When ZrVW (Imma) is calculated with DFT (PBEsol), the density of states within about 0.4 eV of the Fermi level is 1.162 states/eV per atom and the highest zone-centre vibration of the computed cell is 319.6 cm⁻¹.
We ran WC on Pd4Pt4Ag (I4/mmm) and found that its density of states within about 0.4 eV of the Fermi level is 1.485 states/eV per atom.